Computed values

## CsBiZnTe3 (space group Cmcm)
r²SCAN+rVV10 shifted to the HSE06 gap results
refractive index for 589 nm light polarised parallel to the a-axis: 4.03
index of refraction along b at a wavelength of 589 nm: 3.32
refractive index nc at 589 nm: 3.54

## Fr3CoO3 (space group P2_1/m, #11)
r²SCAN+U+rVV10 shifted to the HSE06 gap results
index of refraction along b at a wavelength of 589 nm: 1.84
589 nm refractive index for polarization 36° off the c-axis: 1.96
real part of the refractive index at 589 nm with the electric field 47° off the a axis: 2.02